Computed values

Compound	Symmetry	Functional	Effective mass of electrons [m_0]
CdAt2	P6_3mc	r²SCAN+rVV10	0.14